Within r²SCAN, CeCu₃Mn₄O₁₂ in Im-3, No. 204 is found to have a formation energy of -1.9 eV per atom.
CuGaOS in P2$_{1}$/c was studied in HSE06, where its formation energy equals -1.1 eV per atom.